Computed values

Formula  Case  Theory  Remark  E_mix (reference: CrCl3 and CrBr3 sheets of the same type) [meV/atom]
Cr2Br5Cl  sheet  DFT-PBEsol  doubtful: the cell and its end members may not have kept one structure  1.799